DFT results

orthorhombic BaCaBi$_{2}$O$_{4}$I$_{2}$ in Amm2, no. 38 (+2% equibiaxial strain in (001)) was studied in HSEsol, where its calculated smallest direct gap equals 3.975 eV.
Within r²SCAN, tetragonal MoFe$_{2}$Ni in P4/mmm, no. 123 (at a pressure of 2.5 GPa) (remark: doubtful) is found to have a net magnetic moment of 0.54 μB/atom.
Within PET-OMat-S (machine-learned potential), triclinic W$_{3}$NbMo$_{2}$Ru$_{3}$Ni$_{3}$ in P$\bar{1}$, no. 2 is found to have a bulk modulus of 254 GPa.
hexagonal lutetium oxysulfide in P6$_{3}$/mmc, no. 194 was studied in PBEsol, where its lowest optical phonon at the zone centre (negative if imaginary) equals 55.76 cm⁻¹, its mean electronic relative permittivity equals 5.433, its mean lattice thermal conductivity at 300 K equals 15.72 W/(m K), its lattice thermal conductivity across the c axis at 300 K equals 17.74 W/(m K), its lattice thermal conductivity along the c axis at 300 K equals 11.66 W/(m K) and its mean lattice thermal conductivity at 300 K with a single isotope of each element equals 15.76 W/(m K).
Within rSCAN, orthorhombic Al$_{2}$S$_{2}$Se in Imm2, no. 44 is found to have a mean electron effective mass of 0.40 m_e.
Within HSEsol, hexagonal ScNb$_{2}$B$_{6}$ in P6/mmm, no. 191 is found to have a density of states within about 0.2 eV of the Fermi level of 0.175 states/eV per atom, a shear modulus (Hill average) of 255.4 GPa, a Young's modulus (Hill average) of 589.9 GPa, an elastic constant C11 of 648.2 GPa, an elastic constant C12 of 86.58 GPa and an elastic constant C13 of 154.7 GPa.
Within LDA, InAl2P3 in I-4m2 (+2% biaxial strain in the (001) plane) is found to have a calculated smallest direct gap of 1.619 eV.
Within SevenNet-l3i5 (machine-learned potential), tetragonal Mn$_{5}$CoPt$_{2}$ in I4/mmm, no. 139 is found to have a bulk modulus of 168 GPa.
tetragonal ScPt$_{6}$Zn in P4/mmm, no. 123 was studied in LDA, where its formation energy equals -0.72 eV/atom.
Within SevenNet-l3i5 (machine-learned potential), rhombohedral Pb$_{2}$IrBiO$_{6}$ in R$\bar{3}$, no. 148 (remark: without LO-TO splitting) is found to have a highest zone-center phonon frequency of 607 cm-1.
rhombohedral CoNiGe$_{2}$Si$_{2}$ in R$\bar{3}$m, no. 166 was studied in RPA@r2SCAN, where its formation energy equals -0.17 eV/atom.
Within r²SCAN, hexagonal Ag$_{3}$Ga in P$\bar{6}$m2, no. 187 is found to have a bulk modulus of 98 GPa.
Within MACE-MPA-0 (machine-learned potential), NaBa2TaO5 in Immm (remark: doubtful: the cell is unstable against strain in DFT) is found to have a bulk modulus of 79 GPa.
Within PBEsol, orthorhombic Ca$_{2}$RhNiZn in Imm2, no. 44 (at a pressure of 6 GPa) is found to have a lowest optical phonon at the zone centre (negative if imaginary) of 115.5 cm⁻¹.
Within PBEsol, SrCa3Rh in Pm-3m is found to have a lowest optical phonon at the zone centre (negative if imaginary) of 46.71 cm⁻¹, an electron-phonon coupling constant λ of 0.174 and an electrons' mean free path at 300 K of 11.88 nm.
tetragonal K$_{2}$SCl$_{4}$IBr in I4, no. 79 was studied in PBEsol (remark: without LO-TO splitting), where its highest zone-center phonon frequency equals 338 cm-1.
Within MACE-MPA-0 (machine-learned potential), LiBa2RuO6 in Fm-3m (remark: without LO-TO splitting) is found to have a highest zone-center phonon frequency of 656 cm-1.
Within MS-B86bl, GeSiCSn in P3m1 (at 15 GPa) is found to have a density of states within about 0.2 eV of the Fermi level of 0.029 states/eV per atom.
Within PBEsol, tetragonal CdCo$_{2}$P$_{2}$ in I4/mmm, no. 139 (+0.75% equibiaxial strain in (100)) is found to have a volume of 13.1 Å³/atom.
Y2AgSn in Fm-3m was studied in HSE06, where its calculated band gap equals 0.00 eV.
Within r²SCAN, rhombohedral Sc$_{2}$TeS in R3m, no. 160 (-2% equibiaxial strain in (11$\bar{2}$0)) is found to have a mean Fermi velocity of 2.702 10⁵ m/s, an energy relative to the unstrained cell of 9.832 meV/atom and a mean in-plane stress, positive in tension of -3.803 GPa.
Within AM05, Cs2KIrBr6 in Fm-3m is found to have a formation energy of -1.20 eV/atom.
orthorhombic VMoP$_{2}$ in Pmm2, no. 25 (periodic 1/1 multilayer) was studied in PET-MAD-S 1.6 (machine-learned potential), where its volume equals 13.8 Å³/atom.
Within PBEsol, trigonal CoCu$_{2}$In$_{2}$ in P3m1, no. 156 is found to have a net magnetic moment of 0.13 μB/atom.